{"compound": "rearranged OH-terminated amorphous InGaZnO₄ after adsorption of 3.4 HCl/nm²", "system": "reaction HCl(g) → HCl(surface, split or whole), 1.16 nm² surface cell", "method": "HSE06//r2SCAN+rVV10", "remark": "not checked against measurements; a rebuilt layer, which a real surface needn't reach; one patch of a glass that a learned potential made", "mean differential reaction energy over the range from zero to this coverage [eV]": -1.38, "mean differential reaction energy over the coverage step from 1.7 per nm² to this coverage [eV]": -1.13}
{"compound": "Rh(C₂H₅)Cl₂···Al(C₂H₅)₂Cl product complex formed by gas-phase ligand exchange between RhCl₃ and Al(C₂H₅)₃", "system": "in the singlet electronic state", "method": "PW6B95-D3(BJ)//ωB97X-D3(BJ)", "remark": "not checked against measurements; a ground state's spin is unsure", "enthalpy relative to the separated reactants at 298 K [kJ mol⁻¹]": -419.5}
{"compound": "MeCp* layer on Rh(211)", "system": "surface cell area 1.07 nm²", "method": "r2SCAN+rVV10//rev-vdW-DF2", "remark": "not checked against measurements; the slab's lower magnetic state isn't used", "average formation energy per adsorbate at a coverage of 0.9 nm⁻², relative to gas-phase CH₄ and H₂ [eV]": 4.39, "average formation energy per adsorbate at a coverage of 1.9 nm⁻², relative to gas-phase CH₄ and H₂ [eV]": 4.46, "average formation energy per adsorbate at a coverage of 2.8 nm⁻², relative to gas-phase CH₄ and H₂ [eV]": 4.73}
{"compound": "amorphous phase of In-Ga-Zn-O with 3:1:1 cation stoichiometry", "system": "In atom (neighbours O at 2.12, 2.13, 2.19, 2.22 and 2.26 Å; nearest metal Ga at 2.98 Å; 2.14 Å from the defect) at an O vacancy (charge +1; the missing O was bonded to 3 In; nearest metals In at 2.1 Å, In at 2.1 Å, In at 2.1 Å, Ga at 3.5 Å and In at 3.8 Å)", "method": "r2SCAN", "remark": "not checked against measurements; a learned potential made the glass; this method's Ga and In couplings were 30 to 70% too small in two measured radicals; the isotropic part lacks core polarization; this form is never the stable one in HSE06", "Fermi contact term for ¹¹⁵In [MHz]": 744, "principal hyperfine parameter A_ii of ¹¹⁵In (smallest in magnitude) [MHz]": 714, "¹¹⁵In HFCC (intermediate-magnitude principal component) [MHz]": 717, "principal value of A(¹¹⁵In) with the largest magnitude [MHz]": 802}
{"compound": "aqueous conversion of [CeF5(H2O)]²⁻ (octahedral, doublet) to [CeF5]²⁻ (trigonal bipyramidal, doublet)", "system": "equation balanced using liquid H2O", "method": "ωB97M-V/SMD//B3LYP-D4 with 12 explicit outer waters and a learned potential's vibrations", "remark": "not checked against measurements; unsure by about 10 kJ/mol", "standard free energy change ΔG° at 25 °C [kJ mol⁻¹]": 21.0}
{"compound": "ordered Ga₀.₁₂₅Al₀.₈₇₅N", "space_group": "Cm, no. 8", "system": "Zr incorporated on the Al sublattice, ordered alloy, 4-fold N-coordinated 4b site, mean host bond length 1.89 Å, pure-element chemical potentials", "method": "r2SCAN with HSE06 band edges", "remark": "not checked against measurements", "defect formation enthalpy with the Fermi energy at midgap [eV]": 0.79, "most stable charge state with the Fermi level at midgap [e]": 1}
{"compound": "Mo(CO)₆(ads) on H-precovered Mo(110) with an H areal density of 11.4 × 10^14 cm⁻²", "system": "surface cell area 1.75 nm²", "method": "rev-vdW-DF2", "nearest-neighbour distance from adsorbate Mo to surface Mo [Å]": 2.71, "minimum adsorbate–surface C–Mo distance [Å]": 2.02, "minimum adsorbate–surface O–Mo distance [Å]": 2.13, "longest molybdenum-carbon bond length in the adsorbate [Å]": 2.44, "longest carbon-oxygen bond length in the adsorbate [Å]": 1.36}
{"compound": "P at the Σ3 symmetric tilt boundary with (112) boundary plane and [11̄0] tilt axis in fcc Ir", "system": "Γ = 1/0.72 atoms/nm²", "method": "r2SCAN", "remark": "only its sign was checked against measurements", "solute-induced change in the work of separation per solute atom in the Rice-Wang model, solute staying where cleavage leaves it (negative = embrittling) [eV]": -2.58, "areal change in separation energy caused by the solute, with no solute rearrangement to other sites on the fracture surface [J m⁻²]": -0.57}
{"compound": "OSG (SiCOH) with one methyl group per Si atom (modeled as Si₂₂C₂₂O₃₃H₆₆)", "system": "one Xe atom, at rest in the deepest energy well of a single cell, centered 1.97 Å from the closest atom of the undisturbed matrix, with a closest contact of 3.03 Å between Xe and H", "method": "r2SCAN+rVV10", "remark": "the glass is a bond-switching model", "QTAIM charge of Xe [e]": 0.03, "displacement of the most displaced atom of the amorphous host [Å]": 2.29, "ΔE_strain of the amorphous host [eV]": 0.09}
{"compound": "H-free amorphous silicon oxycarbide with 9 at.% C (Si₄₂C₁₀O₆₄ model)", "system": "reaction Si-C + H2O → Si-OH + H-C of one molecule with one Si-C bond, attack at Si bearing 3 O and 1 C, at one 1.94 Å bond selected for a low-energy TS, leaving C attached to 4 Si with its other bonds at 106°, 110° and 114° to this one", "method": "r2SCAN on r2SCAN+rVV10 geometries", "remark": "barely checked against measurements; the glass is a bond-switching model; probably about 0.2 eV too low, to judge by coupled cluster on molecules", "energy of the activated complex relative to the free gas and the bare glass [eV]": 0.62, "E_act with respect to the molecule's most favorable state next to the bond [eV]": 1.02}
{"compound": "aqueous cleavage of the Si-Si bond of Si(OSiH3)(SiH3)(OH)-SiH3 (a cluster model of silicon with oxygen) by HF", "system": "plus 3 explicit H2O, etchant conc. 1 M, proceeding associatively", "method": "LC-ωPBE-D3(BJ)/SMD//B3LYP-D4", "remark": "this method missed its lab check", "ΔG‡ at 25 °C (maximum rise in G from the reactants or any prior minimum) [kJ mol⁻¹]": 90.5, "decadic logarithm of the Eyring–Polanyi rate per bond in s⁻¹ at 25 °C with etchant at 1 mol dm⁻³": -3.1}
{"compound": "clean (0001) facet of Ru", "system": "reaction [C2H3O2]* + Ru(dmbd)(CO)3 → [C2H3O2]Ru(dmbd)(CO)2* + CO (Ru(dmbd)(CO)3 = tricarbonyl(2,3-dimethylbutadiene)ruthenium) at a full inhibitor layer of acetic acid (bound by AcOH → C2H3O2* + ½ H2; 7.6 per nm²), 1.57 nm² periodic slab, gas held at 10 Pa", "method": "transition-state theory on r2SCAN+rVV10", "remark": "not checked against measurements; an unconfirmed saddle; with estimated vibrations", "Arrhenius parameter E_a for the rate constant from the adsorbed state at 250 °C [eV]": 2.36, "lg(A/s⁻¹) for the forward reaction of the adsorbed reactant, T = 250 °C": 11.7, "log10 of the forward rate constant from the adsorbed state (s⁻¹) at 250 °C": -11.0, "log10 of the reverse rate constant in s⁻¹ at 250 °C": 11.0, "log10 γ (γ = reaction probability per collision) at 250 °C": -26.2}
{"compound": "Ge-H bond breaking in GeH₃-H (etch species: HF₂⁻, solvent: water)", "system": "adduct-free direct pathway, 1 M etchant, 3 added explicit waters", "method": "PBE0-D3(BJ)/SMD//B3LYP-D4", "remark": "this method missed its lab check", "G_rel of the reactant complex (RC) at 25 °C, with the infinitely separated reactants set to zero [kJ mol⁻¹]": 26.2, "transition-state Gibbs energy with respect to the separated reactants at 25 °C (Ge-F bond forming, Ge-H bond breaking, hydrogen transfer) [kJ mol⁻¹]": 124.8, "Gibbs free energy of the product complex relative to the separated reactants at 25 °C [kJ mol⁻¹]": 26.6}
{"compound": "electron-induced dipolar dissociation of gaseous SiF₂I₂ into I⁻ and SiF₂I⁺", "method": "r2SCAN-D4//ωB97X-D3(BJ)", "remark": "not checked against measurements", "0 K thermochemical threshold energy [eV]": 8.33}
{"compound": "monoclinic ZrO₂, space group P21/c, with Si substituted on 6.25% of the cation sublattice", "system": "in-plane lattice fixed to the polar phase's (001) plane at +1% biaxial strain, most stable orientation of this phase, one Zr₃₀Si₂O₆₄ special quasirandom structure", "method": "LDA", "remark": "not checked against measurements", "orientationally averaged static dielectric constant, clamped cell": 18.4, "static permittivity normal to the film at fixed strain, with its long axis in the film's plane and its twofold axis in the film's plane": 20.7, "one third of the trace of the optical dielectric tensor": 5.16, "lowest principal low-frequency permittivity at constant strain, electronic plus ionic": 16.1, "intermediate principal static κ at fixed strain": 18.3, "ε_max^S (static, largest principal value)": 20.7}
{"compound": "gaseous gallium triiodide (GaI3)", "system": "I atom (bonded to Ga; one of 3 alike), free molecule", "method": "r2SCAN on r2SCAN+rVV10 geometries", "net Bader charge of the iodine atom in the ground state [e]": -0.33, "Bader charge on core-ionised I, counting the hole's positive charge [e]": 0.25}
{"compound": "wz-GaN:Zn,Zr with 16.7% Zn and 16.7% Zr as percentages of all cation sites", "system": "(0001) film, equibiaxial strain 0%, one SQS realization, cell contents Ga₃₂Zn₈Zr₈N₄₈", "method": "r2SCAN", "remark": "not checked against measurements", "thickness-extensional coupling factor squared, k_t² [%]": 7.3}
{"compound": "gaseous SnMe(OH)", "system": "name: hydroxo(methyl)tin", "method": "ωB97M-V//ωB97X-D3(BJ)", "tin 5p content of the orbital vacated by vertical electron removal [%]": 34, "carbon 2p content of the orbital vacated by vertical electron removal [%]": 25, "tin 5s content of the orbital vacated by vertical electron removal [%]": 22, "oxygen 2p content of the orbital vacated by vertical electron removal [%]": 10, "root-mean-square radius of the orbital emptied on vertical ionisation [Å]": 1.9}
{"compound": "pristine (1̄11) facet of m-ZrO₂", "system": "C atom (bonded to H, 2 C and Ru; one of 7 alike) of intact adsorbed Ru(EtCp)2, adsorbed at an areal density of 0.75/nm²", "method": "HSE06 ΔSCF on r2SCAN+rVV10 geometries", "remark": "its lab check passed, but had no case like this", "C 1s XPS peak position on a binding-energy scale zeroed at the adsorbate-free surface's vacuum level and calibrated with one measured line [eV]": 290.08}
{"compound": "SiF₄ adsorbed on Si(100)-(2×1) with one OH and one H per dimer, all OH on the same side of the row", "system": "coverage 0.85 × 10¹⁴ cm⁻², molecular state", "method": "ωB97M-V//r2SCAN+rVV10", "remark": "not checked against measurements", "adsorption energy, negative when adsorption is favourable [eV]": -0.44}
{"compound": "CaRu₂As₂", "space_group": "I4/mmm, no. 139", "system": "r2SCAN-optimized geometry", "method": "r2SCAN + Boltzmann transport with a constant mean free path", "remark": "this method missed its lab check; the bands' parts of the mean Hall coefficient nearly cancel, so unequal scattering could change even its sign", "weak-field ordinary Hall coefficient at 295 K with the magnetic field along the a axis [×10⁻¹⁰ m³/C]": 2.57, "R_H (ordinary, B → 0, B ∥ c, T = 295 K, negative if electron-like) [×10⁻¹⁰ m³/C]": -4.45, "ordinary ⟨R_H⟩ (295 K, B → 0, orientation average) [×10⁻¹⁰ m³/C]": 0.233}
{"compound": "reaction SiI₂CH₂CHCH₂* → CH₂CHCH₂* + SiI₂* on Ni-terminated δ-Ni₂Si(100) (axes b < a < c)", "method": "harmonic transition-state theory on r2SCAN+rVV10//rev-vdW-DF2", "remark": "the same calculation in rev-vdW-DF2 missed its lab check on barriers", "200 °C forward rate constant, log10(k/s⁻¹)": 2.6, "300 °C forward rate constant, log10(k/s⁻¹)": 4.4, "400 °C forward rate constant, log10(k/s⁻¹)": 5.7}
{"compound": "amorphous phase of In-Ga-Zn-O with 4:2:3 cation stoichiometry", "system": "O atom (bonded to 2 In, 1 Ga and 1 Zn; 3.98 Å from the defect) at an O vacancy holding one H (charge +1; as H on metal; the missing O was bonded to 2 In and 1 Ga; nearest metals Ga at 1.6 Å, In at 2.1 Å, In at 2.9 Å, In at 3.1 Å and Ga at 3.2 Å)", "method": "LAK on r2SCAN geometries", "remark": "such values missed their lab check; a learned potential made the glass", "oxygen-17 quadrupolar coupling C_Q [MHz]": 1.82}
{"compound": "pyrite-type SiP2", "space_group": "Pa-3", "method": "optB88-vdW//rev-vdW-DF2", "remark": "not checked against measurements", "formation enthalpy at 298 K including harmonic vibrational contributions, with solid Si and black phosphorus as reference states [eV atom⁻¹]": -0.104}